Calculated properties

r²SCAN run on MgPt5Zn2 in I4/mmm finished: B0 = 199 GPa
r²SCAN run on Zn2PdO4 in Imma finished: B0 = 169 GPa